Computed values

r2SCAN+rVV10 gives Ba3Bi2O (No. 63) a cell volume per atom of 35 Å³ per atom.
r2SCAN with spin–orbit coupling gives PbTiSiO5 (No. 15) a VB spin splitting of 0.00 meV, a valence-band linear Rashba/Dresselhaus spin-splitting coefficient of 0.00 eV Å, a spin splitting of the conduction band of 0.00 meV and a SOC-induced spin-splitting parameter α (conduction band) of 0.00 eV Å.
r²SCAN predicts that V5CrRu6 (Cmmm) has an occupation n_3d per V atom of 3.8, a V 3d-band center vs. E_F (occupied states) of -2.78 eV, an occupation n_3d per Cr atom of 4.9, a Cr 3d-band center vs. E_F (occupied states) of -2.28 eV, an occupation n_4d per Ru atom of 7.3 and a Ru 4d-band center vs. E_F (occupied states) of -3.49 eV.
r²SCAN predicts that CuHgF4 (No. 140) has a m_h (∥ ab) of 36 m_0.
r²SCAN gives Ca13Nb3Si8O36 (P1) a cell volume per atom of 13 Å³ per atom.
r²SCAN predicts that Na3LaS3 (No. 148) has an E_g (r2SCAN, no SOC) of 3.62 eV.
r²SCAN gives CrNi6Rh2 (No. 12) a μ_0M of 0.29 T and a spin polarisation P(E_F) of -64 %.
HSE06 gives LiOsO3 (No. 167) a computed band gap of 1.7 eV.
r²SCAN gives orthorhombic ZnSb (No. 61) a conduction-band density-of-states effective mass of 0.61 m_0, a N_c at 300 K of 1.2e+19 cm^-3, an energy of the next conduction band above the lowest one of 0.19 eV, a hole effective mass m_p* of 0.21 m_0, a density of states effective mass of holes of 0.38 m_0 and a N_V (300 K) of 5.9e+18 cm^-3. Experimentally, ZnSb (Pbca) has a hole mass of 0.53 m_e (orthorhombic).
r²SCAN predicts that LaMoON2 (P21/c) has a Bader partial charge averaged over La sites of 2.04 e, a Bader partial charge averaged over Mo sites of 2.22 e, a Bader partial charge averaged over O sites of -1.33 e and a Bader partial charge averaged over N sites of -1.46 e.
r²SCAN predicts that Zr2Ni2Sn (P42/mnm) has an electric field gradient (EFG) V_zz at nickel nuclei of -2.46 ×10²¹ V/m², an asymmetry parameter η of the Ni EFG tensor of 0.01, an absolute value of eQV_zz/h at the nickel nucleus of 9.63 MHz, a highest zero-field quadrupole resonance frequency of the Ni nuclei of 4.81 MHz, an electric field gradient (EFG) V_zz at tin nuclei of 11.8 ×10²¹ V/m² and an asymmetry parameter η of the Sn EFG tensor of 0.00.
r2SCAN+rVV10 gives C3H3KN10O2 (No. 2) a computed band gap of 3.1 eV.
r²SCAN predicts that La3RuIn (P-1) has a Bader partial charge averaged over La sites of 0.94 e, a Bader partial charge averaged over Ru sites of -1.48 e and a Bader partial charge averaged over In sites of -1.33 e.
r²SCAN predicts that Pd6Zn2Si (No. 189) has an occupation n_4d per Pd atom of 9.4, a Pd 4d-band center vs. E_F (occupied states) of -2.97 eV, an occupation n_3d per Zn atom of 10, a Zn 3d-band center vs. E_F (occupied states) of -7.10 eV, an occupation n_3p per Si atom of 2.6 and a Si 3p-band center vs. E_F (occupied states) of -4.89 eV.
r²SCAN gives Ba2PdGe (Amm2) a cell volume per atom of 32 Å³ per atom.
r2SCAN+rVV10 gives Ca2PtSb2 (C2/m) a computed band gap of 0.0 eV.